Simulation summary

According to HSE06 ΔSCF, a Ge atom (bonded to 2 Si at 2.42 to 2.47 Å and 1 Ge at 2.45 Å; 2.1 Å from the defect's centre; 6.4 Å into the Si0.5Ge0.5 from the interface) at a Ge vacancy (charge -1; spin moment 1 μB; 7.8 Å into the Si0.5Ge0.5 from the interface) in a stack of commensurately grown Si0.5Ge0.5 on the (001) surface of silicon (remark: atoms' shifts narrowly missed their lab check; one small model of the interface; the mean of any spin-split line) has a Ge 2p binding energy shift with respect to the same atom without the defect of -0.80 eV.